HSE run on Ga₂HfSnO₇ (P1̄) finished: calculated E_gap = 4.54 eV